Simulation summary

formula, case, method, remark, result
dried a-SiO2 substrate with strained Si exposed at the surface and free OH at 1.4 groups/nm², "reaction PH3 → PH2* + H* (with the H going to the surface's O, opening one of the surface's Si-O bonds), surface cell area 1.45 nm²", rev-vdW-DF2//r²SCAN+rVV10, r2SCAN+rVV10 missed its lab check on barriers; one patch of a glass that a learned potential made; the slab has a lower form, ΔE‡ (from the adsorbed state) 0.93 eV; transition-state energy relative to the separated reactants 0.32 eV
"Si(100)-(2×1), with one NH2 and one H on each dimer, and every NH2 on the same side of the row", "reaction N-H* + HfCl4 → N-HfCl3* + HCl (first ligand exchange), 1.18 nm² cell", r²SCAN+rVV10, this method missed its lab check on barriers; a higher saddle may lie on the way, "transition-state energy relative to the adsorbed state 1.18 eV; transition-state energy relative to the separated reactants -0.63 eV; reverse barrier relative to an intermediate state 0.47 eV; ΔE‡_overall, largest rise from any state to a subsequent one, desorption step included 2.28 eV"